Computed values

When the (100) surface of Zr4N3 (space group I4/mmm) (9.1 Å film) is calculated with DFT-r2SCAN, the average DOS within approximately ±0.2 eV of the Fermi level is 0.542 states/eV per atom.
We ran DFT-r2SCAN on PtCa₂O₄ (space group Pbam) and found that its shear modulus (VRH average) is 63.31 GPa, its Hill Young's modulus EH is 163.8 GPa, its Poisson's ratio from the Hill-averaged bulk and shear moduli is 0.294, its isotropic aggregate VP is 5.836 km/s, its transverse elastic wave velocity in the polycrystal is 3.155 km/s and its ΘD (elastic) is 449.9 K.
When the point defect W(Cu) in Cu₂MgSiS₄ (space group Pmn2₁) (1 in 8) is calculated with optB88-vdW (remark: doubtful: it includes the strain energy of another functional's geometry), the ΔE_sub is 4.6 eV.
We ran PET-OMat-S (machine-learned potential) on the neutral point defect K(Cs) in Cu₃K₂CsSb₂ (space group R3̄m) (32-atom cell, from the pure elements) and found that its formation energy E_f is 0.1 eV.